CoTiO3 (R-3) by revPBE (remark: the highest of several in any direction) => ω_LO(q → 0) 663 cm⁻¹
chalcopyrite CuGaS2 by PBE0 (remark: the highest of several in any direction) => ω_LO(q → 0) 399 cm⁻¹